First-principles data

[r2SCAN+rVV10] I4_1/amd Sn(100)/F-43m DyNiSb(110) interface (remark: this method failed a lab check: work of separation): interface separation energy = 1.39 J/m2
[HSE06] F-43m BeTe(110)/P-4m2 Si3Ge(112) [diamond structure (110)] stack, lattice match 3 (remark: this method missed its lab check): ΔEv (BeTe relative to Si3Ge) = -0.46 eV, ΔEc (BeTe relative to Si3Ge) = 1.08 eV